First-principles data

- Li$_3$Ru$_2$O$_6$ in No. 12: r²SCAN shifted to the HSE06 gap RI (long-wavelength limit) 3.17, high-frequency relative permittivity 10.1, long-wavelength birefringence 1.677, optical anisotropy Δn (589 nm) 3.754, energy at which direct absorption first reaches 1 per micrometre 1.53 eV, calculated excess of the optical onset over the energy gap 0.06 eV
- RaMnO$_2$Br in No. 63: r²SCAN+U shifted to the HSE06 gap RI (long-wavelength limit) 1.83, high-frequency relative permittivity 3.34, index of refraction n for 589 nm light 1.86, long-wavelength birefringence 0.158, optical anisotropy Δn (589 nm) 0.176, V$_d$ 33
- Rb$_4$AuBr$_3$ in No. 65: r²SCAN+rVV10 shifted to the HSE06 gap RI (long-wavelength limit) 1.74, high-frequency relative permittivity 3.03, index of refraction n for 589 nm light 1.80, long-wavelength birefringence 0.009, optical anisotropy Δn (589 nm) 0.017, V$_d$ 17
- C$_2$H$_{14}$B$_2$N$_2$ in No. 14: r²SCAN+rVV10 shifted to the HSE06 gap RI (long-wavelength limit) 1.54, high-frequency relative permittivity 2.37, index of refraction n for 589 nm light 1.55, long-wavelength birefringence 0.021, optical anisotropy Δn (589 nm) 0.022, V$_d$ 62
- SrCaSe$_2$ in No. 129: r²SCAN+rVV10 shifted to the HSE06 gap RI (long-wavelength limit) 2.21, high-frequency relative permittivity 4.89, index of refraction n for 589 nm light 2.32, long-wavelength birefringence 0.003, optical anisotropy Δn (589 nm) 0.004, V$_d$ 15
- FrTl3Cl4 in Cmmm: r²SCAN shifted to the HSE06 gap + SOC RI (long-wavelength limit) 1.96, high-frequency relative permittivity 3.85, index of refraction n for 589 nm light 2.04, long-wavelength birefringence 0.006, optical anisotropy Δn (589 nm) 0.006, V$_d$ 17
- NaSeBr4 in P-1: r²SCAN+rVV10 shifted to the HSE06 gap RI (long-wavelength limit) 3.15, high-frequency relative permittivity 9.92, long-wavelength birefringence 1.851, optical anisotropy Δn (589 nm) 2.596, energy at which direct absorption first reaches 1 per micrometre 1.09 eV, calculated excess of the optical onset over the energy gap 0.27 eV
- Mg2NiCl6 in C2/m: r²SCAN+U+rVV10 shifted to the HSE06 gap RI (long-wavelength limit) 1.76, high-frequency relative permittivity 3.11, index of refraction n for 589 nm light 1.79, long-wavelength birefringence 0.041, optical anisotropy Δn (589 nm) 0.045, V$_d$ 42